Simulation summary

Crystal, Space group, Method, Result, lab value
C₁₂H₈Cl₂FeO₄S₈, P1̄, r²SCAN+rVV10, electron effective mass for density of states calculations 3.6 mₑ; effective density of states in the conduction band at 300 K 1.7e+20 cm^-3; spacing of the two lowest conduction bands in the spin channel of the CBM 0.01 eV; mh* 0.76 mₑ; density of states effective mass of holes 1.2 mₑ; effective density of states in the valence band at 300 K 3.4e+19 cm^-3, -
Ba₁₀N₅Cl₄F, R3̄m, r²SCAN+rVV10, electron effective mass for density of states calculations 1.5 mₑ; effective density of states in the conduction band at 300 K 4.6e+19 cm^-3; energy offset of the second conduction band from the first 0.09 eV; mh* 3.8 mₑ; density of states effective mass of holes 5.6 mₑ; effective density of states in the valence band at 300 K 3.4e+20 cm^-3, -
C4H10AuO2PSe2, Iba2, r²SCAN+rVV10, electron effective mass for density of states calculations 5.3 mₑ; effective density of states in the conduction band at 300 K 3.1e+20 cm^-3; energy offset of the second conduction band from the first 0.02 eV; mh* 0.59 mₑ; density of states effective mass of holes 2.3 mₑ; effective density of states in the valence band at 300 K 8.8e+19 cm^-3, -
Mg₂FeTaO₆, R3, r²SCAN+U, electron effective mass for density of states calculations 26 mₑ; effective density of states in the conduction band at 300 K 3.3e+21 cm^-3; spacing of the two lowest conduction bands in the spin channel of the CBM 0.02 eV; mh* 4.5 mₑ; density of states effective mass of holes 5.0 mₑ; effective density of states in the valence band at 300 K 2.8e+20 cm^-3, -
Pb4ZrTi3O12, I4mm, r2SCAN meta-GGA, electron effective mass for density of states calculations 3.5 mₑ; effective density of states in the conduction band at 300 K 1.7e+20 cm^-3; energy offset of the second conduction band from the first 0.54 eV; mh* 0.59 mₑ; density of states effective mass of holes 1.0 mₑ; effective density of states in the valence band at 300 K 2.6e+19 cm^-3, -
tin monosulfide, P4/nmm, r²SCAN+rVV10, electron effective mass for density of states calculations 0.77 mₑ; effective density of states in the conduction band at 300 K 1.7e+19 cm^-3; energy offset of the second conduction band from the first 2.80 eV; mh* 0.61 mₑ; density of states effective mass of holes 1.1 mₑ; effective density of states in the valence band at 300 K 3e+19 cm^-3, "SnS (orthorhombic, Pnma): hole mass = 0.95 m_e (density-of-states)"
RbHoSiSe₄, P2₁/m, r²SCAN+rVV10, electron effective mass for density of states calculations 1.6 mₑ; effective density of states in the conduction band at 300 K 5.2e+19 cm^-3; energy offset of the second conduction band from the first 0.35 eV; mh* 0.89 mₑ; density of states effective mass of holes 1.8 mₑ; effective density of states in the valence band at 300 K 6e+19 cm^-3, -
SrGaH₅, Pnma, r2SCAN meta-GGA, electron effective mass for density of states calculations 1.0 mₑ; effective density of states in the conduction band at 300 K 2.5e+19 cm^-3; energy offset of the second conduction band from the first 0.09 eV; mh* 4.4 mₑ; density of states effective mass of holes 9.6 mₑ; effective density of states in the valence band at 300 K 7.5e+20 cm^-3, -
RbCr(CO₃)₂, R3̄, r²SCAN+U, electron effective mass for density of states calculations 7.2 mₑ; effective density of states in the conduction band at 300 K 4.9e+20 cm^-3; spacing of the two lowest conduction bands in the spin channel of the CBM 0.35 eV; energy of the opposite-spin conduction band minimum above the CBM 0.71 eV; mh* 6.4 mₑ; density of states effective mass of holes 14 mₑ, -
Ba₆Si₂HBr₃, C2/m, r²SCAN+rVV10, electron effective mass for density of states calculations 1.1 mₑ; effective density of states in the conduction band at 300 K 2.9e+19 cm^-3; energy offset of the second conduction band from the first 0.37 eV; mh* 1.3 mₑ; density of states effective mass of holes 2.4 mₑ; effective density of states in the valence band at 300 K 9.1e+19 cm^-3, -
yttrium pentaphosphate, Pnma, r2SCAN meta-GGA, electron effective mass for density of states calculations 0.56 mₑ; effective density of states in the conduction band at 300 K 1.1e+19 cm^-3; energy offset of the second conduction band from the first 0.55 eV; mh* 14 mₑ; density of states effective mass of holes 9.3 mₑ; effective density of states in the valence band at 300 K 7.1e+20 cm^-3, -
K2ZnGeTe4, I-42m, r²SCAN+rVV10, electron effective mass for density of states calculations 0.31 mₑ; effective density of states in the conduction band at 300 K 4.3e+18 cm^-3; energy offset of the second conduction band from the first 2.76 eV; mh* 0.65 mₑ; density of states effective mass of holes 2.0 mₑ; effective density of states in the valence band at 300 K 7.1e+19 cm^-3, -